Computed values

Crystal  Case  Method  Remark  Mean Mg–N distance (defect Mg to 3 N neighbours) [Å]
beta-Si3N4  magnesium–magnesium defect pair (MgSi–MgSi), C1 geometry, q = -2  RPBE at r²SCAN's lattice  the defect has a further local mode, which wasn't calculated; further local modes may be missing  1.924